Simulation summary

Na4AuCuP2 [No. 12] (+3% biaxial strain in (100), no Poisson relaxation) was studied in SevenNet-0 (machine-learned potential), where its energy relative to the unstrained structure equals 8.274 meV/atom and its average in-plane normal stress (+ tensile, − compressive) equals 1.931 GPa.
GaAl3S6 [No. 146] (biaxially strained by -0.8% in the (0001) plane) was studied in DFT-PBE, where its energy relative to the unstrained structure equals 1.575 meV/atom and its average in-plane normal stress (+ tensile, − compressive) equals -1.683 GPa.
Within DFT-r2SCAN, zinc-blende HgSe [F-43m] (+2.4% biaxial strain in the (111) plane, other dimensions held) is found to have an energy relative to the unstrained structure of 11.45 meV/atom and an average in-plane normal stress (+ tensile, − compressive) of 2.461 GPa.
hafnium(IV) nitride [No. 220] (biaxially strained by +2.4% in the (001) plane) was studied in SevenNet-l3i5 (machine-learned potential), where its energy relative to the unstrained structure equals 5.524 meV/atom and its average in-plane normal stress (+ tensile, − compressive) equals 2.574 GPa.
Within MACE-MPA-0 (machine-learned potential), SnGeC14 [No. 115] (biaxially strained by -0.5% in the (001) plane) is found to have an energy relative to the unstrained structure of 0.494 meV/atom and an average in-plane normal stress (+ tensile, − compressive) of -2.165 GPa.
In2GaSb3 [Cc] (+0.5% biaxial strain in the (010) plane) was studied in DFT-r2SCAN, where its energy relative to the unstrained structure equals 0.462 meV/atom and its average in-plane normal stress (+ tensile, − compressive) equals 0.458 GPa.
TaNb3Co8 [No. 160] (biaxially strained by +2% in the (0001) plane) was studied in PET-OMat-S (machine-learned potential), where its energy relative to the unstrained structure equals 12.19 meV/atom and its average in-plane normal stress (+ tensile, − compressive) equals 7.493 GPa.
Within DFT-PBEsol, Si2CGe [No. 8] (biaxially strained by -2% in the (001) plane) (remark: doubtful) is found to have an energy relative to the unstrained structure of 9.175 meV/atom.
Within rigid-ion Morse (force field), GeSi2O6 [C222] (+3% uniaxial strain along [010], other dimensions held) is found to have an energy relative to the unstrained structure of 7.475 meV/atom and a longitudinal stress in uniaxial tension (+) or compression (−) of 5.357 GPa.
PbSnSeTe [P4/mmm] (+1.5% uniaxial strain along [100]) was studied in AM05, where its energy relative to the unstrained structure equals 1.077 meV/atom and its longitudinal stress in uniaxial tension (+) or compression (−) equals 0.783 GPa.
Within PET-OMat-S (machine-learned potential), a sheet of chromium ditelluride (uniaxial strain of -0.8% parallel to the shortest primitive vector) is found to have an energy relative to the unstrained structure of 0.217 meV/atom and a uniaxial stress (tension positive) of -0.192 N/m.
MgZnO2 [No. 156] (-4.5% biaxial strain in (0001), no Poisson relaxation) was studied in rigid-ion Morse (force field), where its energy relative to the unstrained structure equals 53.54 meV/atom and its average in-plane normal stress (+ tensile, − compressive) equals -17.84 GPa.
Within DFT-PBEsol, GeSi5N8 [Pm] (+1% biaxial strain in the (010) plane) is found to have an energy relative to the unstrained structure of 3.373 meV/atom and an average in-plane normal stress (+ tensile, − compressive) of 5.153 GPa.
Y3InC [No. 221] (biaxially strained by -2.4% in the (110) plane) was studied in DFT-r2SCAN, where its energy relative to the unstrained structure equals 18.03 meV/atom and its average in-plane normal stress (+ tensile, − compressive) equals -5.184 GPa.
TiO2(B) [C2/m] (+3.6% uniaxial strain along [010]) was studied in SevenNet-0 (machine-learned potential), where its energy relative to the unstrained structure equals 9.478 meV/atom and its longitudinal stress in uniaxial tension (+) or compression (−) equals 6.894 GPa.
copper magnesium tin sulfide [No. 82] (biaxially strained by +1% in the (001) plane) was studied in DFT-PBE, where its energy relative to the unstrained structure equals 0.809 meV/atom and its average in-plane normal stress (+ tensile, − compressive) equals 0.664 GPa.
Within DFT-PBE, MoGeSi [No. 107] (biaxially strained by +2% in the (001) plane) is found to have an energy relative to the unstrained structure of 13.95 meV/atom and an average in-plane normal stress (+ tensile, − compressive) of 7.644 GPa.
Within r2SCAN+rVV10, SnMoS4 [P-6m2] (+1.2% biaxial strain in the (0001) plane) is found to have an energy relative to the unstrained structure of 4.350 meV/atom and an average in-plane normal stress (+ tensile, − compressive) of 2.884 GPa.
hexagonal graphite (carbon) (+3% biaxial strain in (0001), no Poisson relaxation) was studied in vdW-DF, where its energy relative to the unstrained structure equals 54.78 meV/atom and its average in-plane normal stress (+ tensile, − compressive) equals 29.55 GPa.
barium monoferrite (BaFe2S4) (ε_[100] = +1%, uniaxial) was studied in CHGNet 0.3.0 (machine-learned potential), where its energy relative to the unstrained structure equals 0.031 meV/atom and its longitudinal stress in uniaxial tension (+) or compression (−) equals 0.035 GPa.
Within MACE-MPA-0 (machine-learned potential), iron monoboride [No. 62] (ε_[001] = +1%, uniaxial) is found to have an energy relative to the unstrained structure of 0.873 meV/atom and a longitudinal stress in uniaxial tension (+) or compression (−) of 3.559 GPa.
Within PET-OMAD-S (machine-learned potential), Sn2PbSi [Pmm2] (+0.75% uniaxial strain along [010]) is found to have an energy relative to the unstrained structure of 0.279 meV/atom and a longitudinal stress in uniaxial tension (+) or compression (−) of 0.372 GPa.
Within GFN1-xTB (tight binding), In2Ga3AlN6 [No. 156] (biaxially strained by +0.8% in the (11-20) plane) is found to have an energy relative to the unstrained structure of 0.983 meV/atom and an average in-plane normal stress (+ tensile, − compressive) of 1.359 GPa.
InAl3O6 [No. 8] (+1.6% biaxial strain in (001), no Poisson relaxation) was studied in SevenNet-l3i5 (machine-learned potential), where its energy relative to the unstrained structure equals 2.727 meV/atom and its average in-plane normal stress (+ tensile, − compressive) equals 2.288 GPa.